1. PaRuZn2 (P21/m): r2SCAN mean atomic volume 17.6 Å3/atom